DFT results

[r²SCAN] zinc-blende GaAs in F-43m: d(Ga–As) for the 4 closest As atoms = 2.46 Å, spring constant along the Ga–As axis for each of the 4 nearest As atoms = 5.9 eV/Å²